Formula  Space group  Case  Method  Result
disodium sulfide  P2₁/m, #11  -  DFT-r2SCAN  magnetic moment per atom 0.00 μB per atom
Sr₂LuSbO₆  Fm3̄m, #225  compare: structure  LDA against the same structure  relative energy ΔE_LDA with respect to the trial's reported lower-energy structure 50 meV/atom
BaFeO(BO3)  P-6  -  DFT-r2SCAN  magnetic moment per atom 0.00 μB per atom
Zn₃Si₂S₇  P1, #1  -  derived from the RPA on formation and cohesion (on PBEsol's orbitals)  formation energy per sulfur atom in the random phase approximation -1.45 eV
ScTiO₃  R3̄, #148  non-spin-polarized  DFT-r2SCAN  heat of formation -3.42 eV atom⁻¹
LuFeBe4  P-6m2  -  DFT-r2SCAN  ρ 6.25 g cm⁻³; formation energy ΔE_cp relative to the most competing phases 98 meV/atom; cohesion energy 4.12 eV atom⁻¹; density of states at the Fermi energy 0.09 per eV per atom
Co₉H  R3̄m, #166  -  DFT-r2SCAN  magnetic moment per atom 1.61 μB per atom
barium zinc orthosilicate  Cc, #9  -  DFT-PBE  ρ 4.54 g cm⁻³; formation energy ΔE_cp relative to the most competing phases 11 meV/atom; cohesion energy 5.41 eV atom⁻¹